Computed values

[r2SCAN] Hf1 Mg1 O6 Y2 (space group P2₁/c), (010) face, thickness t = 8.5 Å: electron affinity χ = 2.35 eV
[r2SCAN] K2NaAlP2 (space group Ibam), Ba substituting for K, 1 in 8: a-axis length = 6.663 Å, lattice parameter b = 14.66 Å, lattice parameter c = 6.295 Å, mean dopant–neighbour distance over the 14 closest atoms = 3.642 Å, volumetric strain based on volume per atom = 1.802 %
[r2SCAN] In2S3 (space group Cc): E_f = -0.74 eV per atom; vs lab value: In2S3 (SOL-A): formation enthalpy -85 kcal/mol (298 K)
[r2SCAN+rVV10] Co7 Nb3 Ti3 (space group R3m), neutral vacancy on the cobalt sublattice (site 3 of 3), supercell of 52 atoms (remark: doubtful): electronic DOS in a window of about ±0.4 eV centered on the Fermi energy = 1.039 states/eV per atom, spin polarization P close to the Fermi level = -18.14 %, net spin magnetization integrated over the cell = 27.28 μB, largest local magnetic moment (spin contribution) = 1.792 μB
[v2-sregTM] Zr2NbPd (space group P4/mmm): computed electronic band gap = 0.00 eV
[HSE06] Au1 In7 Sr2 (space group P4mm), neutral interstitial boron, 30-atom host supercell, chemical potentials taken from the elemental phases (remark: doubtful: it includes the strain energy of another functional's geometry): energy of formation = 3.13 eV
[r2SCAN] Cl6 Rb2 Re1 (space group Fm3̄m), (111) face, thickness t = 5.7 Å (remark: not the ground state): electron affinity χ = 3.83 eV
[HSE06] Ba3 Pt1 Sr2, (100)-cut slab, ~9 Å thick, indexed on the ordered crystal's axes, outermost Ba replaced by La: electronic DOS in a window of about ±0.2 eV centered on the Fermi energy = 1.113 states/eV per atom